[r2SCAN+rVV10 on rescaled r2SCAN geometries] Si2W (I4/mmm, No. 139), N interstitial (N_i), most stable position, N coordination: 2 Si + 2 W, N precursor: NH3, by-product: H2 (remark: not checked against measurements): solution energy without ZPE correction = 4.11 eV, solution energy E_sol with r²SCAN ZPE = 3.72 eV
[RPBE on rescaled r2SCAN geometries] RhSi (Pnma, No. 62), sulfur trapped by the silicon vacancy, S with 6 Rh and 2 Si neighbors, including Si vacancy formation, chemical potentials from gaseous S2 for S and the pure element for Si (remark: not checked against measurements): solution energy without ZPE correction = 1.07 eV, solution energy E_sol with r²SCAN ZPE = 1.10 eV
[RPBE on r2SCAN geometries] CW (P-6m2, No. 187), Fe incorporated on the C sublattice (Fe_C), chemical-potential range limited by precipitation of the pure elements or by vacancies forming spontaneously, without other compounds as competing phases (remark: not checked against measurements): solution energy of Fe under W-rich conditions, relative to bulk Fe = 5.89 eV, solution energy of Fe under C-rich conditions, relative to bulk Fe = 6.30 eV
[optB86b-vdW on r2SCAN geometries] Mo3Si (Pm-3n), Mn on Si's site (remark: not checked against measurements): dissolution energy of Mn with elemental bulk Mn and Si as reference states = 1.52 eV
[optB86b-vdW on r2SCAN geometries] Si2Ti (Fddd, No. 70), Cd interstitial (Cd_i) (remark: not checked against measurements; it pushes an atom of Si off its site): Cd defect formation energy (reference: elemental bulk Cd) = 4.27 eV
[optB86b-vdW on r2SCAN geometries] IrSi (Pnma, No. 62), Ca incorporated on the Ir sublattice (Ca_Ir) (remark: not checked against measurements): dissolution energy of Ca with elemental bulk Ca and Ir as reference states = 1.48 eV
[r2SCAN on r2SCAN+rVV10 geometries] Ta3N5 in non-crystalline form, one H2 molecule, min.-energy site, 1 cell, d(center–nearest atom) = 2.48 Å in pristine glass, min. contact d(H···N) = 2.41 Å (remark: not checked against measurements; a learned potential made the glass; for the intact gas, which may also react with the glass): incorporation energy relative to the isolated gas species (negative if bound) = 0.34 eV
[PBEsol on r2SCAN geometries] an extra Ag atom in hydrogenated amorphous silicon nitride (SiN:H) with 20% H, charge -1, Fermi level at mid-gap, mean over cells' lowest sites (remark: not checked against measurements; the glass is a bond-switching model): solution energy with respect to elemental bulk Ag = 1.95 eV, incorporation energy relative to an isolated Ag atom = -1.14 eV
[PBEsol on r2SCAN geometries] IrO2 (P42/mnm, No. 136), Au incorporated on the Ir sublattice (Au_Ir) (remark: not checked against measurements): dissolution energy of Au with elemental bulk Au and Ir as reference states = 3.32 eV
[RPBE on r2SCAN geometries] Si2Ta (P6222, No. 180), Cr interstitial (Cr_i) (remark: not checked against measurements): Cr defect formation energy (reference: elemental bulk Cr) = 2.80 eV
[RPBE on r2SCAN geometries] Ti5Si3 (P63/mcm), interstitial Ge (remark: not checked against measurements; it pushes an atom of Si off its site): Ge defect formation energy (reference: elemental bulk Ge) = -0.08 eV
[r2SCAN+rVV10 on rescaled r2SCAN geometries] AlOs (Pm-3m, No. 221), phosphorus trapped by the osmium vacancy, P with 7 Os and 4 Al neighbors, one Al leaving its site to form the antisite Al_Os, incl. vacancy formation, μ_P from P2(g), μ_Os from pure Os (remark: not checked against measurements): solution energy without ZPE correction = -0.79 eV, solution energy E_sol with r²SCAN ZPE = -0.76 eV
[PBEsol on r2SCAN geometries] Ni3Si (Pm-3m, No. 221), Zn incorporated on the Si sublattice (Zn_Si), chemical-potential range limited by precipitation of the pure elements or by vacancies forming spontaneously, without other compounds as competing phases (remark: not checked against measurements): solution energy of Zn under Ni-rich conditions, relative to bulk Zn = -0.55 eV, solution energy of Zn under Si-rich conditions, relative to bulk Zn = 1.57 eV
[PBEsol on r2SCAN geometries] Al2Au (Fm-3m, No. 225), Ga incorporated on the Au sublattice (Ga_Au) (remark: not checked against measurements): dissolution energy of Ga with elemental bulk Ga and Au as reference states = 1.41 eV
[HSE06 on r2SCAN geometries] single Pd atom inserted into an amorphous SiN:H network with 20 at.% H, net charge +1, Fermi energy at midgap, cell average over ground-state sites (remark: not checked against measurements; the glass is a bond-switching model): incorporation energy relative to an isolated Pd atom = -1.36 eV
[r2SCAN+rVV10 on rescaled r2SCAN geometries] ZrN (Fm-3m), Br trapped at a vacancy of Zr, Br next to 6 N and 4 Zr, including the vacancy's formation, Br taken from Br2 gas, removed Zr referred to the pure element (remark: not checked against measurements): solution energy without ZPE correction = 6.77 eV, solution energy E_sol with r²SCAN ZPE = 6.80 eV